Computed values

θ-Al2O3 (#12), V_O–S_O pair, ground-state configuration along the migration path / HSE06 (remark: not checked against measurements) / lowest principal value of the elastic dipole (positive if it expands the crystal) (charge 0): 6.1 eV / middle principal value of the elastic dipole (positive if it expands the crystal) (charge 0): 6.7 eV / highest principal value of the elastic dipole (positive if it expands the crystal) (charge 0): 20.1 eV
dimer-reconstructed Si0.5Ge0.5(100) bearing OH on Si and H on Ge in all dimers, in an alternating left-right pattern along the row, N atom (in N2, which has no bond to the surface; bonded to N; accepting an H bond from O; one of 2 alike) of reacted N2O (split into N2 (with no bond to the surface) and O (on Si)), coverage = 0.82/nm2 / r²SCAN on r²SCAN+rVV10 geometries (remark: one random arrangement of the alloy; other products may be lower) / Bader charge of N (ground state): -0.23 e
β-Si3N4, Os_Si defect, charge +1, spin 1/2, about Cs symmetry, nucleus: Si with 4 N at 1.71 to 1.75 Å, 3.06 Å from the atom with the most spin, mean of 2 alike / DD-PBE0 on HSE06 geometries / net spin on the atom (in its Voronoi cell): 0.004 electrons
unfunctionalized RuAl(110), ordered monolayer of C6H6O (R-OH → RO* + ½ H2, R = phenyl), 3.19 molecules/nm², 2 per cell / r²SCAN+rVV10 on rev-vdW-DF2 geometries (remark: this kind of calculation missed its lab check; r2SCAN+rVV10's magnetism here may be an artefact; such changes were mostly too negative; a ring has leant over, and binds through its carbons) / change in work function on coating: -1.31 eV
gas-phase abstraction Rh(MeCp)(chd) + Cl → Rh(cyclo[C(CH2)CHCHCHCH])(chd) + HCl, chd: 1,3-cyclohexadiene / PW6B95-D3(BJ)//ωB97X-D3(BJ) (remark: the same calculation in ωB97M-V missed its lab check on activation energies; the saddle lies below the separated products; a lower saddle may exist) / activation enthalpy at 298 K (from separated reactants, doublet path): -73.2 kJ/mol
Br-covered Ag(111) at a coverage of 1.2 Br atoms/nm², starting from the clean surface, reaction HBr(g) → Br(surface) + 1/2 H2(g), in-plane supercell area: 0.86 nm2 / r²SCAN+rVV10 (remark: this method missed its lab check) / mean reaction energy (from zero up to this coverage): -1.44 eV
HfSiO4 (I41/amd), B on Si's site next to a vacancy of O, charge +1, Cs symmetry, local vibrational mode: the highest of 3 / HSE06 at r²SCAN's lattice (remark: its lab check passed, but had no case like this) / harmonic wavenumber: 1262 cm-1
ZrSi2 (#63), K_Si defect, lowest-energy inequivalent site / r²SCAN (remark: not checked against measurements) / solution energy (against bulk K and bulk Si): 4.08 eV
periclase (MgO), Na_Mg–Ga_Mg pair, charge -1, spin 1/2, about C2v symmetry, nucleus: Mg with 6 O at 2.05 to 2.11 Å, 4.24 Å from the atom with the most spin, mean of 2 alike / DD-PBE0 on HSE06 geometries (remark: this charge is never the stable one) / quadrupole coupling eQVzz/h of ²⁵Mg: -2.36 MHz / net spin on the atom (in its Voronoi cell): 0.009 electrons
SiC (#186), N_C at the Si core of the vacancy-type Frank partial, 4H polytype, b = 1/4[0001], u = ⟨11-20⟩, stacking-fault plane (0001), lowest-energy core model found, linear defect density 1 per 12.3 Å / HSE06 on r²SCAN geometries (remark: the same calculation in r2SCAN missed its lab check in Si) / binding energy to the dislocation (positive if they attract, Fermi level 0.59 eV above the valence band): 0.39 eV / binding energy to the dislocation (positive if they attract, Fermi level 2.27 eV above the valence band): 0.86 eV
OsAl (#221), free-standing (110) slab, 0.21 nm thick,, 1-atomic-layer slab / PBEsol on rescaled r²SCAN geometries (remark: the relaxation wasn't fully converged) / density of states at the Fermi level: 1.47 states/(eV atom)
the second transition state in the aqueous cleavage of the Si-O bond of Si(C2H5)(CH3)2-OSiH3 (a cluster model of a silylated oxide or low-k film) by F⁻, 3 further explicit waters, etchant at 1 mol/L, associative path; at this point: Si-O breaks / ωB97M-V/SMD//B3LYP-D4 / Si-O Wiberg bond order (bond to the leaving group): 0.25 / intrinsic atomic orbital charge on the central Si: 1.56 e / intrinsic atomic orbital charge on the leaving O: -1.02 e
HfO2 (#29), Mn_i defect / DD-RSH-CAM (remark: this charge state isn't settled) / distance from the Mn atom to its nearest neighbour, O (charge +5): 1.83 Å / distance from the Mn atom to its nearest neighbour, O (charge +4): 1.83 Å / distance from the Mn atom to its nearest neighbour, O (charge +3): 1.83 Å / distance from the Mn atom to its nearest neighbour, O (charge +2): 1.95 Å / distance from the Mn atom to its nearest neighbour, O (charge +1): 1.95 Å / distance from the Mn atom to its nearest neighbour, O (charge 0): 1.94 Å
OH-terminated α-cristobalite SiO2(101) bearing 4.9 single Si–OH groups per square nanometer, adsorbed product of the step O-WCl4* + AlHMe2 → O-WHCl3* + AlMe2Cl (earlier: WCl5 binds at O-H and loses Cl as HCl), coverage = 0.61/nm2 / r²SCAN on r²SCAN+rVV10 geometries (remark: the product may have lower forms) / shift of the vacuum level by the adsorbate (relative to the adsorbate-free surface): 0.39 eV
single Hf atom adsorbed at an A-type, square-microfaceted step of Co(0001) / RPBE (remark: the same calculation in r2SCAN+rVV10 missed its lab check on metal adatoms) / adsorption energy at the step's foot, from the free atom (negative if bound): -6.330 eV
third transition state in the aqueous cleavage of the Ge-Ge bond of Ge(GeH3)(OH)2-GeH3 (a cluster model of germanium) by OH⁻, 6 further explicit waters, etchant at 1 mol/L, associative path; at this point: H transfer / B3LYP-D4/C-PCM / Ge-Ge distance (bond to the leaving group): 4.138 Å / magnitude of the imaginary frequency: 1400 cm-1